InGaTe2 (P4/mmm); r²SCAN; ΔE_f: -0.3 eV atom⁻¹
TaTiN2 (P4/mmm), +2.4% biaxial strain in the (001) plane; CHGNet 0.3.0 (machine-learned potential); E_strained − E_unstrained: 9.283 meV per atom; average in-plane normal stress (+ tensile, − compressive): 6.372 GPa